DFT results

1. La substituting for Ti in an orthorhombic Hf₀.₅Zr₀.₅O₂ capacitor with TiN(111) electrodes and 5.6 additional O atoms per nm², interface 1, electrode-side interfacial plane, coordination 3 N + 3 O, 6.3×10^13 cm^-2: LAK (remark: one site in one model) Bader charge of the La atom 1.46 e
2. 1T-HfS2 (P-3m1), La on Hf's site: r2SCAN+rVV10 Bader charge of the La atom (defect charge +3) 1.95 e, Bader charge of the La atom (defect charge -1) 1.82 e
3. clean h-La₂O₃(0001), top La atom (originally bonded to 6 O) carrying 2 acac (the surface has 2 H on its O atoms), surface unit cell of 1.20 nm²: r2SCAN+rVV10 (remark: crowded by its periodic images) Bader charge of the La atom 2.17 e, total Bader charge of the ligands -1.70 e, outward displacement of the La atom 0.16 Å, length of the La atom's shortest bond to the surface 2.37 Å, number of the La atom's remaining bonds to the surface 5
4. alpha-calcium difluoride, La substitutional on Ca: r²SCAN Bader charge of the La atom (defect charge +1) 2.36 e
5. cuprite (red copper oxide), La substitutional on Cu: r²SCAN Bader charge of the La atom (defect charge +2) 2.00 e
6. 4H-SiC (P63mc), La on C's site, on the 2b site with 4 Si neighbours at a mean 1.88 Å: r²SCAN Bader charge of the La atom (defect charge +4) 1.50 e, Bader charge of the La atom (defect charge 0) 1.30 e, Bader charge of the La atom (defect charge -1) 1.30 e
7. α-Si3N4 (P31c), La on Si's site, on the 6c site with 4 N neighbours at a mean 1.74 Å: r²SCAN (remark: this charge state isn't settled) Bader charge of the La atom (defect charge +3) 2.01 e, Bader charge of the La atom (defect charge +2) 2.00 e, Bader charge of the La atom (defect charge -1) 1.96 e, Bader charge of the La atom (defect charge -2) 1.59 e
8. α-Al2O3 (R-3c), La on Al's site: r²SCAN Bader charge of the La atom (defect charge 0) 2.05 e
9. LaCl₃(10-10) facet, top La atom (originally bonded to 8 Cl) carrying 1 py (py = pyridine), surface unit cell of 1.96 nm²: r2SCAN+rVV10 Bader charge of the La atom 2.15 e, total Bader charge of the ligands 0.08 e, outward displacement of the La atom 0.20 Å, length of the La atom's shortest bond to the surface 2.94 Å, number of the La atom's remaining bonds to the surface 8
10. molybdenite (moly disulfide) (P6₃/mmc), La substitutional on Mo: r2SCAN+rVV10 Bader charge of the La atom (defect charge 0) 1.57 e, Bader charge of the La atom (defect charge -2) 1.52 e, Bader charge of the La atom (defect charge -3) 1.48 e
11. LaF₃(0001) facet, top La atom (originally bonded to 9 F) carrying 1 CH3 (the surface has 1 F fewer), surface unit cell of 1.33 nm²: r2SCAN+rVV10 Bader charge of the La atom 2.34 e, total Bader charge of the ligands -0.65 e, outward displacement of the La atom -0.01 Å, length of the La atom's shortest bond to the surface 2.38 Å, number of the La atom's remaining bonds to the surface 8
12. wurtzite beryllium monoxide (P6₃mc), La substitutional on Be: r²SCAN (remark: may be far off, from a poor partition) Bader charge of the La atom (defect charge +1) 2.01 e
13. cubic gallium(III) antimonide, La substitutional on Ga: r2SCAN+rVV10 Bader charge of the La atom (defect charge +2) 1.56 e, Bader charge of the La atom (defect charge 0) 1.47 e
14. magnesium aluminium oxide spinel (Fd-3m), La substitutional on Al: r²SCAN Bader charge of the La atom (defect charge 0) 2.02 e
15. La on Ru's site in a stack of amorphous SiO2 between Ru(0001) electrodes with 1.1 more O per nm², 1.2 Å from the electrode's outer plane at interface 1, at a site bonded to 1 O + 9 Ru, 10.5×10¹³ per cm²: PBEsol (remark: one site in one model; the defect moves or rebonds away from this site) Bader charge of the La atom 1.52 e
16. La substituting for Mo in an amorphous Al₂O₃ capacitor with Mo(110) electrodes and 6.2 additional O atoms per nm², interface 1, electrode-side interfacial plane, coordination 6 Mo + 3 O, 8.9×10^13 cm^-2: PBEsol (remark: one site in one model) Bader charge of the La atom 1.40 e